Eliashberg theory (on r2SCAN's linear response, with PBEsol's spin-orbit correction) run on Y5AsTe4 [I4/mmm] finished: λ × mean-squared phonon energy from r2SCAN (SOC correction included, if any) = 70 meV², logarithmic average phonon frequency ω_log in r2SCAN, including any spin-orbit correction = 10.7 meV
G₀W₀@r2SCAN run on orthorhombic perovskite ScAlO3 finished: calculated G0W0+SOC direct band gap = 7.85 eV, calculated Eg,dir − Eg (G0W0+SOC) = 0.15 eV
Boltzmann equation in r2SCAN+U run on Cu2VO3(AsO4) [Cm] finished: r2SCAN+U BTE mode-averaged phonon linewidth normalized by frequency at 300 K = 17.61 %
r2SCAN, for the best-conducting or the mean polarisation run on Tb4CoAg [F-43m] (remark: above a zero of ε1 at 0.47 eV that is too damped to count) finished: energy ħω_pl of the lowest plasma resonance (highest-conductivity or mean polarisation) = 12.52 eV
r2SCAN run on telluropalladinite (Pd9Te4), (10-1) slab finished: E_vac − EF = 4.78 eV
r2SCAN+U run on MgCo2O4 [Fd-3m], (211) surface, no spin (remark: may be polar) finished: surface energy σ = 2.55 J/m^2
r2SCAN+rVV10 run on Pd3Pb2Sb(20-21) [P6_3/mmc] finished: surface energy σ = 1.03 J/m^2
r2SCAN run on Ca2GaGeN [P21/m], (100) surface finished: surface energy σ = 0.75 J/m^2
the Bethe-Salpeter equation for an X-ray absorption spectrum (on r2SCAN's bands) run on NaAgO [I4/mmm] finished: BSE absorption cross-section at the first O K-edge peak = 2.20 Mb
r2SCAN run on La2CoO4 [P42/ncm] finished: K0 = 132 GPa
r2SCAN+rVV10 run on Ag2GaAlS4(101) [I-4] finished: surface energy σ = 0.61 J/m^2
r2SCAN run on Er3RuC4 [Immm] finished: shear modulus = 95 GPa, modulus of elasticity = 241 GPa
Eliashberg theory (on r2SCAN's linear response, with PBEsol's spin-orbit correction) run on ZrTa2N [P4/nmm] finished: intrinsic coherence length ξ0 (r²SCAN, SOC-corrected where applicable) = 210 nm, λ × mean-squared phonon energy from r2SCAN (SOC correction included, if any) = 305 meV², logarithmic average phonon frequency ω_log in r2SCAN, including any spin-orbit correction = 15.9 meV
r2SCAN+U run on Mo2O4(P2O7) [Pnma], (001) slab finished: surface energy σ = 0.18 J/m^2
Boltzmann equation in r2SCAN, with C's mass set to 3 run on rhombohedral Al4C3, temperature: 300, grain: 50, mass of: C, mass: 3.0 finished: off-diagonal share of the phonon thermal conductivity at 300 K from r2SCAN Boltzmann transport with one atomic species assigned a different mass = 0.48 %, Γ_4ph/Γ_total of heat-carrying phonons at 300 K (r2SCAN, BTE, mass of one element changed) = 5.0 %, phonon mean free path at 50% cumulative lattice thermal conductivity at 300 K (BTE, r2SCAN, one element's mass changed) = 78.3 nm, κL along a at 300 K (BTE, r2SCAN, one element's mass modified) = 48.76 W m-1 K-1, b-axis lattice thermal conductivity at 300 K (BTE, r2SCAN) with the atomic mass of one element changed = 48.76 W m-1 K-1, c-axis lattice thermal conductivity at 300 K from the Boltzmann transport equation in r2SCAN with the atomic mass of one element altered = 45.57 W m-1 K-1
r2SCAN, for the best-conducting or the mean polarisation run on Cu2Cr3TiSe8 [R-3m] (remark: above a zero of ε1 at 0.47 eV that is too damped to count) finished: energy ħω_pl of the lowest plasma resonance (highest-conductivity or mean polarisation) = 19.30 eV
anisotropic Eliashberg theory in r2SCAN run on Al [Fm-3m] finished: anisotropic Eliashberg Tc (r2SCAN, with any spin-orbit correction) = 0.4 K
r2SCAN run on BiCuOSe(201) [P4/nmm] finished: surface energy σ = 0.49 J/m^2
r2SCAN+rVV10 run on BiIn2Te3(01-12) [P-3m1] finished: surface energy σ = 0.37 J/m^2
ensemble Monte Carlo (on r2SCAN's valleys corrected by HSE06) run on CsSb2S4 [P-1] finished: electron drift velocity at 20 kV/cm = 0.077 10⁷ cm/s
r2SCAN+rVV10, harmonic run on Ca2GeS4 [Pnma] finished: min. cell-doubling phonon freq. (r2SCAN, imaginary as negative) = 29 cm-1, ω_max(Γ) (r2SCAN, no LO-TO splitting) = 412 cm-1, lowest zone-center optical phonon frequency from r2SCAN (imaginary modes shown as negative) = 43 cm-1, r²SCAN mean phonon frequency = 215 cm-1, DFT-r2SCAN zero point energy = 40.1 meV atom⁻¹, upper edge divided by lower edge of the lowest-frequency gap in the r2SCAN phonon spectrum (set to 1 without a gap) = 1.16
r2SCAN+rVV10 run on Ti5Se8 [C2/m] (remark: the magnetic order is undecided) finished: maximum magnetic moment on an individual atom = 0.49 μB, magnetic polarization J = 0.00 T, absolute value of the spin polarization at EF = 0.00 %, ferromagnetic stabilization energy relative to the lowest competing magnetic order = -3 meV per magnetic atom
r2SCAN run on La3IrSn [Pnma] finished: K0 = 50 GPa
HSE06 run on GeO [P2_12_12_1] (remark: without LO-TO splitting) finished: highest-frequency Γ mode without LO–TO splitting = 659 cm-1
r2SCAN with the gap of HSE06, with independent particles run on rhombohedral CdTiO3 finished: imaginary refractive index k of the film at 532 nm = 0.00, refractive index n of the film at 532 nm = 2.26
phonons alone in r2SCAN, at 300 K run on BaCu2Ge [Pmmn] finished: r2SCAN electron mean free path at 300 K, including any spin-orbit correction = 11.3 nm, resistivity due to phonon scattering at 300 K, calculated with the r2SCAN functional and any correction for spin-orbit interaction = 33.75 micro-ohm cm
r2SCAN+rVV10 run on InAlO3 [P6_3/mmc] finished: volume = 10.8 Å³/atom
r2SCAN run on NiAs-type PtSn(11-20) [P6_3/mmc] finished: surface energy σ = 1.16 J/m^2
r2SCAN run on Sc4CoZn3(110) [P4/mmm] finished: E_vac − EF = 3.89 eV
HSE06+D3 run on Cu3PS4 [Pmn21] finished: calculated direct band gap = 2.65 eV, density = 4.33 g/cm3, formation energy with respect to competing phases = -119 meV atom⁻¹
optB86b-vdW run on Bi3InS6 [P21/m] finished: density = 6.08 g/cm3, formation energy with respect to competing phases = 17 meV atom⁻¹
r2SCAN, from the Fermi surface run on Sr4MgIn3 [Im-3m] finished: mean plasma frequency = 3.39 eV